Computed values

| Crystal | Space group | System | Method | Remark | Result |
|---|---|---|---|---|---|
| tetragonal TiZrPb2O6 | #124 | - | LDA+U | - | mean electron mass 0.29 electron masses |
| cubic WN2 | #227 | +4.5% strain along [001], no Poisson relaxation | DFT (PBE) | doubtful | hole mass (harmonic mean over directions) 0.208 m_e |
| Nb2CN | Pmmm | +0.75% uniaxial strain along [010] | DFT (PBE) | - | lattice constant a 3.130 Å; lattice constant b 6.359 Å; lattice constant c 8.918 Å; density 7.927 g/cm³; mean distance to the nearest neighbour 2.207 Å; shortest distance from C to its first shell of neighbours 2.182 Å |
| tetragonal Na3Cl2Br | #139 | (110)-plane biaxial strain: +2% | DFT (PBEsol) | - | lowest optical phonon at the zone centre (negative if imaginary) 57.40 cm⁻¹; mean electronic relative permittivity 2.660; long-wavelength refractive index (mean over directions) 1.631 |